Q: What does DFT-r2SCAN give for ordered Ba0.5Sr0.5AlSi (space group P-3m1)?
A: The field gradient Vzz (Si) is 0.31 ×10²¹ V/m² and the field gradient's asymmetry (Si) is 0.00.